the neutral complex [Sr(C5H7O2)(OH)(H2O)5] in water (distorted dodecahedral, singlet, ligand bound by 2 carbonyl O; ligand, in any protonation state: acetylacetonate) was studied in B3LYP-D4/C-PCM with no outer waters, where its highest harmonic wavenumber equals 3849 cm-1.

Within r²SCAN+rVV10, a free-standing (011) film of 8 cation layers cut from polar orthorhombic (Pca21) ZrO2 (polar axis c, with 1 × (O replaced by NH) on each face per 38 Å² cell) (remark: not checked against measurements; it may have no barrier to the lower form; sensitive to the arrangement of H; only metastable; the k-mesh can miss a band edge) is found to have an ionisation energy (polarization's positive face) of 5.13 eV, an ionisation energy (polarization's negative face) of 6.20 eV, an electron affinity (polarization's positive face) of 2.02 eV, an electron affinity (polarization's negative face) of 3.09 eV and a computed band gap (counting any surface states) of 3.12 eV.

Within PBEsol, layered hexagonal AlN co-doped with 4.17 cat% Li and 4.17 cat% P, held flat (zero pressure, one Al44Li2P2N48 SQS) (remark: not checked against measurements) is found to have an energy relative to the wurtzite phase of 184.7 meV per formula unit.

the transition state of the gas-phase abstraction Zn(CH3)2 + Cl → Zn(CH2)(CH3) + HCl (doublet path) was studied in ωB97X-D3(BJ), where its C-H distance (breaking bond) equals 1.37 Å, its C-H Mayer bond order (breaking bond) equals 0.43, its Cl-H distance (forming bond) equals 1.49 Å and its Cl-H Mayer bond order (forming bond) equals 0.58.